Calculated properties

Ce-doped monoclinic HfO2 (P21/c) with 12.5% of the cations substituted and the dopants clustered on neighboring sites, no external stress, supercell composition Hf28Ce4O64 by r2SCAN+rVV10 (remark: not checked against measurements) -> polycrystalline bulk modulus in the Hill approximation 159 GPa, G_VRH 88 GPa
polar orthorhombic (Pca21) Hf0.5Zr0.5O2 with Sm on 18.8% of the cation sites and compensating vacancies on 4.69% of the O sites, relaxed lattice parameters and positions (zero stress), one Hf13Zr13Sm6O61 SQS, no configurational averaging by PBEsol (remark: not checked against measurements; the polar phase is strongly distorted; a more distorted form of the stress-free polar phase is lower) -> polycrystalline bulk modulus in the Hill approximation 192 GPa, G_VRH 78 GPa
polar orthorhombic (Pca21) HfO2 with Mg on 9.38% of the cation sites and compensating vacancies on 4.69% of the O sites, relaxed lattice parameters and positions (zero stress), one Hf29Mg3O61 SQS, no configurational averaging by LDA (remark: not checked against measurements; uncertain, as one strain is very soft) -> polycrystalline bulk modulus in the Hill approximation 205 GPa, G_VRH 71 GPa
polar orthorhombic (Pca21) ZrO2 with Ti on 3.12% of the cation sites, stress-free, one quasi-random Zr31TiO64 cell by HSE06 (remark: not checked against measurements) -> polycrystalline bulk modulus in the Hill approximation 191 GPa, G_VRH 105 GPa
polar Pca21 ZrO2 containing 12.5 Y atoms per 100 cation sites and 3.12 compensating vacancies per 100 O sites (dopants successively filling adjacent cation sheets normal to [001]), no external stress, supercell composition Zr28Y4O62 by r²SCAN (remark: not checked against measurements; the polar phase is strongly distorted) -> polycrystalline bulk modulus in the Hill approximation 196 GPa, G_VRH 85 GPa
polar orthorhombic (Pca21) ZrO2 with Y on 3.12% of the cation sites and Nb on 3.12% of the cation sites, stress-free, one quasi-random Zr30YNbO64 cell by PBEsol (remark: not checked against measurements) -> polycrystalline bulk modulus in the Hill approximation 203 GPa, G_VRH 102 GPa
Pca2₁ HfO2 with 12.5% Nb on cation sites and 6.25% N on anion sites, relaxed lattice parameters and positions (zero stress), one Hf28Nb4O60N4 SQS, no configurational averaging by r²SCAN (remark: not checked against measurements) -> polycrystalline bulk modulus in the Hill approximation 219 GPa, G_VRH 116 GPa
polar orthorhombic (Pca21) Hf0.5Zr0.5O2 with Al on 6.25% of the cation sites, compensating vacancies on 1.56% of the O sites and uncompensated vacancies on 3.12% of the O sites, stress-free, one quasi-random Hf15Zr15Al2O61 cell by PBEsol (remark: not checked against measurements; uncertain, as one strain is very soft) -> polycrystalline bulk modulus in the Hill approximation 200 GPa, G_VRH 92 GPa